Simulation summary

Q: What does r²SCAN give for tetragonal Al2 K1 Rb1 Si2 (P4mm, tetragonal)?
A: The minimum aluminum–silicon bond distance d_min is 2.58 angstrom, the minimum potassium–silicon bond distance d_min is 3.32 angstrom and the minimum rubidium–silicon bond distance d_min is 3.43 angstrom.

Task: estimate the r2SCAN+rVV10 result for monoclinic Au1 Cs6 F2 H3 (C2/m, monoclinic).
Answer: minimum cesium–hydrogen bond distance d_min 2.96 angstrom, minimum cesium–fluorine bond distance d_min 2.99 angstrom and minimum cesium–gold bond distance d_min 3.37 angstrom

Task: estimate the r²SCAN result for MgNi5Zn4 (P4/mmm).
Answer: minimum nickel–zinc bond distance d_min 2.45 angstrom and minimum magnesium–nickel bond distance d_min 2.64 angstrom

Task: estimate the r²SCAN result for cubic Cu1 Ti1 Zn2 (F4̄3m, cubic).
Answer: minimum copper–zinc bond distance d_min 2.61 angstrom, minimum titanium–copper bond distance d_min 2.61 angstrom and minimum titanium–zinc bond distance d_min 2.61 angstrom

Q: What does r²SCAN give for orthorhombic Al4 Ce1 Ni1 (Cmcm, orthorhombic)?
A: The minimum nickel–aluminum bond distance d_min is 2.30 angstrom, the nearest-neighbour Al–Al distance is 2.59 angstrom and the minimum cerium–aluminum bond distance d_min is 3.02 angstrom.

Task: estimate the r²SCAN result for orthorhombic Ir1 Ni2 W1 (Pmmn, orthorhombic).
Answer: nearest-neighbour Ni–Ni distance 2.54 angstrom, minimum nickel–iridium bond distance d_min 2.56 angstrom and minimum tungsten–nickel bond distance d_min 2.58 angstrom

Q: What does r2SCAN+rVV10 give for tetragonal In2 Se3 (I4₁/amd, tetragonal)?
A: The minimum indium–selenium bond distance d_min is 2.60 angstrom.

Task: estimate the r²SCAN result for trigonal Sb1 Sn6 Ti10 (P3̄1m, trigonal).
Answer: minimum titanium–antimony bond distance d_min 2.67 angstrom, nearest-neighbour Ti–Ti distance 2.79 angstrom and minimum titanium–tin bond distance d_min 2.82 angstrom

Q: What does r²SCAN give for tetragonal As3 Ba2 In1 Pd4 (P4̄m2, tetragonal)?
A: The minimum palladium–arsenic bond distance d_min is 2.58 angstrom, the minimum palladium–indium bond distance d_min is 2.69 angstrom and the minimum barium–palladium bond distance d_min is 3.41 angstrom.

Q: What does r²SCAN give for LiSr2ScSi2 (Ibam)?
A: The minimum scandium–silicon bond distance d_min is 2.72 angstrom, the minimum lithium–silicon bond distance d_min is 2.82 angstrom and the minimum strontium–silicon bond distance d_min is 3.26 angstrom.

Task: estimate the r²SCAN result for tetragonal Ba4 N5 Np1 (I4, tetragonal).
Answer: minimum neptunium–nitrogen bond distance d_min 2.06 angstrom and minimum barium–nitrogen bond distance d_min 2.72 angstrom

Q: What does r²SCAN give for trigonal Au2 Bi1 Pd3 (P3̄m1, trigonal)?
A: The minimum palladium–gold bond distance d_min is 2.76 angstrom and the minimum palladium–bismuth bond distance d_min is 2.82 angstrom.

Q: What does r²SCAN give for orthorhombic Ca4 Pd3 Si1 (Pmm2, orthorhombic)?
A: The minimum palladium–silicon bond distance d_min is 2.40 angstrom, the nearest-neighbour Pd–Pd distance is 2.72 angstrom and the minimum calcium–palladium bond distance d_min is 2.97 angstrom.

Task: estimate the r²SCAN result for rhombohedral Ag12 Ga1 Mg7 (R3m, rhombohedral).
Answer: minimum silver–gallium bond distance d_min 2.76 angstrom, minimum magnesium–silver bond distance d_min 2.77 angstrom and nearest-neighbour Ag–Ag distance 2.83 angstrom

Task: estimate the r²SCAN result for CaPdPt2Si2 (P-3m1).
Answer: minimum platinum–silicon bond distance d_min 2.40 angstrom, minimum palladium–silicon bond distance d_min 2.72 angstrom and minimum calcium–platinum bond distance d_min 3.21 angstrom

Task: estimate the r²SCAN result for orthorhombic B3 Ba4 K1 O9 (Ama2, orthorhombic).
Answer: minimum boron–oxygen bond distance d_min 1.36 angstrom, minimum barium–oxygen bond distance d_min 2.69 angstrom and minimum potassium–oxygen bond distance d_min 2.81 angstrom